| crystal | symmetry | method | cell volume per atom [A^3/atom] |
|---|---|---|---|
| Ba3Sr3O2Se4 | C2 | PBEsol | 27.5 |